DFT results

Task: estimate the harmonic transition-state theory on rev-vdW-DF2 result for cleavage of SiF3N(CH3)2* into N(CH3)2* and SiF3* on IrSi(011) terminated by Si (axis convention b < a < c) (remark: this method missed its lab check on barriers).
Answer: log10(kf/s⁻¹) at 200 °C 9.8, log10(kf/s⁻¹) at 300 °C 10.2, log10(kf/s⁻¹) at 400 °C 10.5, log10(k_rev/s⁻¹) at 300 °C, per site at unit coverages 1.5 and log10 of the probability of reaction per surface impingement from the gas at 300 °C -0.3

Task: estimate the harmonic transition-state theory on rev-vdW-DF2 result for the reaction WOCl4* + Zn* → WOCl3* + ZnCl* on the W(110) surface (remark: this method missed its lab check on barriers; only an estimate, as no saddle converged).
Answer: lg(kf/s⁻¹) at 200 °C, site-normalised, unit coverages 12.9, lg(kf/s⁻¹) at 300 °C, site-normalised, unit coverages 12.9, lg(kf/s⁻¹) at 400 °C, site-normalised, unit coverages 12.9 and log10(k_rev/s⁻¹) at 300 °C, per site at unit coverages 6.4

Q: What does harmonic transition-state theory on rev-vdW-DF2 give for the reaction MoH2Cp2* → MoH2(Cp)* + (Cp)* on Mo(110) precovered with 4.6 H per nm² (lateral cell area: 1.75 nm²) (remark: this method missed its lab check on clean surfaces' barriers; may be too fast, as any rise to the separated fragments isn't counted)?
A: The log10(kf/s⁻¹) at 200 °C is 10.2, the log10(kf/s⁻¹) at 300 °C is 10.7, the log10(kf/s⁻¹) at 400 °C is 11.0 and the log10(sr) at 300 °C, with sr the reactive sticking coefficient without blocking by the layer is 0.0.

Task: estimate the harmonic transition-state theory on optB88-vdW//rev-vdW-DF2 result for the decomposition of the TiI adsorbate to Ti and I adatoms on aluminum-terminated Al3Ti(110) (remark: the same calculation in rev-vdW-DF2 missed its lab check on barriers).
Answer: log10(kf/s⁻¹) at 200 °C 3.5, log10(kf/s⁻¹) at 300 °C 5.1, log10(kf/s⁻¹) at 400 °C 6.1 and log10(k_rev/s⁻¹) at 300 °C, per site at unit coverages 11.6

Task: estimate the harmonic transition-state theory on RPBE//rev-vdW-DF2 result for the reaction Ir(EtCp)(chd)* + O* → Ir(cyclo[CH2CHCHCHCHCH])(EtCp)* + OH* on Ir(111) precovered with 7.4 O per nm² (1.61 nm² cell, chd: 1,3-cyclohexadiene) (remark: includes a transfer of charge that depends on the cell, and is probably overstated; an adsorbed state may be short-lived; the barrier may be too high, as the path starts above the reactants' lowest state; may be too fast, as any rise to the separated fragments isn't counted).
Answer: lg(kf/s⁻¹) at 200 °C, site-normalised, unit coverages 4.9, lg(kf/s⁻¹) at 300 °C, site-normalised, unit coverages 6.3 and lg(kf/s⁻¹) at 400 °C, site-normalised, unit coverages 7.3

Q: What does harmonic transition-state theory on RPBE//rev-vdW-DF2 give for RuHCl(CO)3* → RuCl(CO)3* + H* on the Al-terminated RuAl(100) surface (remark: the barrier may be too low, as DFT didn't follow the whole path)?
A: The log10(kf/s⁻¹) at 200 °C is 6.6, the log10(kf/s⁻¹) at 300 °C is 7.7, the log10(kf/s⁻¹) at 400 °C is 8.5 and the log10(k_rev/s⁻¹) at 300 °C, per site at unit coverages is 9.2.

Q: What does harmonic transition-state theory on r2SCAN+rVV10//rev-vdW-DF2 give for the reaction Ru(PhEt)(chd)* + O* → Ru(cyclo[CH2CHCHCHCHCH])(PhEt)* + OH* on Ru(0001) (PhEt: ethylbenzene, chd: 1,3-cyclohexadiene) (remark: the same calculation in rev-vdW-DF2 missed its lab check on barriers)?
A: The lg(kf/s⁻¹) at 200 °C, site-normalised, unit coverages is -8.5, the lg(kf/s⁻¹) at 300 °C, site-normalised, unit coverages is -4.7, the lg(kf/s⁻¹) at 400 °C, site-normalised, unit coverages is -2.1 and the log10(k_rev/s⁻¹) at 300 °C, per site at unit coverages is -20.6.

Task: estimate the harmonic transition-state theory on RPBE//rev-vdW-DF2 result for the reaction CH3* + O* → CH2* + OH* on Pt(111).
Answer: lg(kf/s⁻¹) at 200 °C, site-normalised, unit coverages -2.9, lg(kf/s⁻¹) at 300 °C, site-normalised, unit coverages -0.2, lg(kf/s⁻¹) at 400 °C, site-normalised, unit coverages 1.6 and log10(k_rev/s⁻¹) at 300 °C, per site at unit coverages 2.1